DFT results

* tetragonal Na3SbS4 [P-421c]: DFT (r2SCAN) energy of cohesion 3.14 eV/atom
* TlHgCl₃ [Pnma]: DFT (r2SCAN) energy of cohesion 2.25 eV/atom
* NaOsO₃ [Pnma]: r²SCAN+rVV10 energy of cohesion 5.13 eV/atom
* yttrium tritelluride [Cmcm]: DFT (r2SCAN) energy of cohesion 3.79 eV/atom
* HgCdSBr [Cmmm]: DFT (r2SCAN) energy of cohesion 1.80 eV/atom
* tetragonal triuranium silicide: r²SCAN+rVV10 energy of cohesion 5.95 eV/atom
* chromium tetraphosphide [C2/c]: DFT (r2SCAN) energy of cohesion 3.72 eV/atom
* RbOs₂O₆ beta-pyrochlore: DFT (r2SCAN) energy of cohesion 5.12 eV/atom
* strontium hydroxide [Pnma], on the r2SCAN structure: AFQMC energy of cohesion 4.36 eV/atom
* zinc-blende ZnSe [F-43m]: r²SCAN+rVV10 energy of cohesion 3.02 eV/atom; vs experiment: cohesive energy = 2.7 eV per atom (zincblende)
* LuN [Fm-3m]: DFT (r2SCAN) energy of cohesion 6.58 eV/atom
* Rb3Ti3O(PO4)3(P2O7) [Pca21]: r²SCAN+rVV10 energy of cohesion 5.77 eV/atom
* Ba(IO3)2·H2O [C2/c]: DFT (r2SCAN) energy of cohesion 3.54 eV/atom
* ammonium chloride phase III: DFT (r2SCAN) energy of cohesion 3.22 eV/atom; vs experiment: NH4Cl (solid, Pm-3m): cohesive energy = 1779.4 kJ/mol, or 3.0737 eV per atom (enthalpy of atomisation at 298.15 K)
* chromium monosilicide [P2₁3]: DFT (r2SCAN) energy of cohesion 4.25 eV/atom
* zinc-blende ZnS [F4̄3m]: DFT (r2SCAN) energy of cohesion 3.19 eV/atom; vs experiment: cohesive energy = 609 kJ/mol, or 3.16 eV per atom (zinc blende)
* paraelectric SbSI [Pnma]: DFT (r2SCAN) energy of cohesion 2.60 eV/atom
* K3Ta2AsS11 [Cc]: DFT (r2SCAN) energy of cohesion 4.13 eV/atom
* MnP-type platinum silicide: DFT (r2SCAN) energy of cohesion 5.86 eV/atom
* bismuth zinc oxyborate [Pba2]: DFT (r2SCAN) energy of cohesion 5.09 eV/atom
* antifluorite magnesium silicide: r²SCAN+rVV10 energy of cohesion 3.02 eV/atom
* potassium hydride [Fm3̄m]: r²SCAN+rVV10 energy of cohesion 1.94 eV/atom; vs experiment: cohesive energy = 1.89 eV per atom
* portlandite calcium hydroxide, on the r2SCAN+rVV10 structure: AFQMC energy of cohesion 4.46 eV/atom; vs experiment: cohesive energy = 2097.9 kJ/mol (298.15 K, enthalpy of atomisation at 298 K)
* rock-salt RbF [Fm-3m]: DFT (r2SCAN) energy of cohesion 3.67 eV/atom; vs experiment: cohesive energy = 171.5 kcal/mol
* SbSeI [Pnma]: DFT (r2SCAN) energy of cohesion 2.47 eV/atom
* Mn₃Ta₂O₈ [I4₁/a]: DFT (r2SCAN) energy of cohesion 6.30 eV/atom
* B33 ZrPd: r²SCAN+rVV10 energy of cohesion 5.89 eV/atom
* K2NiF4-type Ba₂ZrS₄: DFT (r2SCAN) energy of cohesion 5.30 eV/atom
* wolframite-type magnesium molybdate: r²SCAN+rVV10 energy of cohesion 5.73 eV/atom
* Pd₂In₃ [P3̄m1]: DFT (r2SCAN) energy of cohesion 3.63 eV/atom
* δ-cesium lead iodide: DFT (r2SCAN) energy of cohesion 2.66 eV/atom
* rhombohedral potassium iodate: r²SCAN+rVV10 energy of cohesion 3.23 eV/atom